At the r2SCAN level, BaCa(O2)2 (space group P-1) shows a mean atomic volume of 15.1 Å^3/atom. At the r2SCAN level, V13TiLa12O42 (space group P1, triclinic) shows a mean atomic volume of 12.0 Å^3/atom. At the r2SCAN level, Sr4La5C18 (space group P4/mmm) shows a mean atomic volume of 17.7 Å^3/atom. According to r2SCAN, Na4RuSi (space group P4/nmm) has a mean atomic volume of 28.9 Å^3/atom.